DFT results

According to LDA, CdZn3Se2Te2 (P3m1) (remark: doubtful: it includes the strain energy of another functional's geometry) has an enthalpy of formation of -0.46 eV per atom.
At the r2SCAN level, Mg2IrAl3 (P6_3/mmc) shows an enthalpy of formation of -0.48 eV per atom.
According to SG4, LiCa2Y3S6 (C2/m) has an enthalpy of formation of -2.01 eV per atom.
According to SevenNet-0 (machine-learned potential), CaAu2Al (P6_3/mmc) has an enthalpy of formation of -0.71 eV per atom.
According to MACE-MPA-0 (machine-learned potential), CdHgZn6Te8 (Cm) has an enthalpy of formation of -0.44 eV per atom.
At the r2SCAN level, La6PdPt3Ge4 (C2) shows an enthalpy of formation of -1.05 eV per atom.
According to PET-OMat-S (machine-learned potential), Hf3SSe2Te3 (R3) (remark: doubtful: it includes the strain energy of another functional's geometry) has an enthalpy of formation of -1.12 eV per atom.
At the HSE06 level, SrZn3 (C2/m) (remark: doubtful: it includes the strain energy of another functional's geometry) shows an enthalpy of formation of -0.16 eV per atom.
According to PET-MAD-S 1.6 (machine-learned potential), AgCuGa2Se4 (Amm2) has an enthalpy of formation of -0.53 eV per atom.
At the PBEsol level, LaAl2SnSi (Cmcm) shows an enthalpy of formation of -0.31 eV per atom.
According to HSE06, KTl (P6_3/mmc) (remark: doubtful: it includes the strain energy of another functional's geometry) has an enthalpy of formation of -0.08 eV per atom. When KTl (Cmce) is measured, the formation enthalpy is -13.5 kcal/mol (298 K).
At the HSE06+D3(BJ) level, an isolated sheet of Mo5S3Se7 (Cm) (1 layer) (remark: doubtful: it includes the strain energy of another functional's geometry) shows an enthalpy of formation of -0.69 eV per atom.
According to HSE06, Ti3Pd2PtIn3 (P-62m) has an enthalpy of formation of -0.61 eV per atom.
At the MACE-MPA-0 (machine-learned potential) level, W2Mo8Cr (C2/m) shows an enthalpy of formation of 0.03 eV per atom.
According to HSE06, HfMo3S4Te2Se2 (Cm) (remark: doubtful: it includes the strain energy of another functional's geometry) has an enthalpy of formation of -0.79 eV per atom.
At the r2SCAN level, modified-fluorite RuO2 shows an enthalpy of formation of -1.16 eV per atom. Measurements on RuO2 (tetragonal, P42/mnm) find a formation enthalpy of -305 kJ/mol, or -1.054 eV/atom (298 K).
At the rev-vdW-DF2 level, an isolated sheet of TiGeTe6 (C2/m) (1 layer) (remark: doubtful: it includes the strain energy of another functional's geometry) shows an enthalpy of formation of -0.19 eV per atom.
At the r2SCAN level, GaAl3Sb2As2 (Amm2) shows an enthalpy of formation of -0.38 eV per atom.
According to r2SCAN, Al4Si2SeS (I-4) has an enthalpy of formation of -0.40 eV per atom.
According to PBEsol, Zn3CdSSe2Te (Ima2) has an enthalpy of formation of -0.56 eV per atom.
According to mBEEF, TiFeP (P-62m) has an enthalpy of formation of -0.94 eV per atom.
At the vdW-DF-cx level, CuPdAu10 (C2/m) (remark: doubtful: it includes the strain energy of another functional's geometry) shows an enthalpy of formation of -0.01 eV per atom.
At the PBEsol level, KSeO4 (P-1) shows an enthalpy of formation of -1.02 eV per atom.
According to optB88-vdW, NbTi2Te2Se4 (C2/m) (remark: doubtful: it includes the strain energy of another functional's geometry) has an enthalpy of formation of -0.94 eV per atom.
At the r2SCAN level, NaCaP (F-43m) shows an enthalpy of formation of -1.00 eV per atom.
According to r²SCAN+D3(BJ), an isolated sheet of RhSbS3 (P2_1/m) (1 layer) has an enthalpy of formation of -0.43 eV per atom.
According to vdW-DF3-opt1, HfRhAl (Pnma) (remark: doubtful: it includes the strain energy of another functional's geometry) has an enthalpy of formation of -0.87 eV per atom.
According to LDA, YAgSSe (R-3m) has an enthalpy of formation of -1.33 eV per atom.
At the PBEsol level, Li3Ba3SbBi2 (P-62m) shows an enthalpy of formation of -0.85 eV per atom.
At the PBEsol level, La2PTe (Pmmn) shows an enthalpy of formation of -1.64 eV per atom.
At the LAK level, cubic BAs (remark: doubtful: it includes the strain energy of another functional's geometry) shows an enthalpy of formation of -0.09 eV per atom.
At the r²SCAN+D3(BJ) level, a sheet of UNI (P4/nmm) (1 layer) shows an enthalpy of formation of -1.70 eV per atom.